Calculations on the (110) surface of FeCo3Al2 (P4/mmm) with PET-MAD, on structures that it relaxed and DFT didn't (remark: on (110), with the saddle 0.32 eV below the gas) yield an energy barrier for dissociating gaseous N₂ on the surface from a machine learning force field (MLFF), with structures optimised by the same model of 0.00 eV.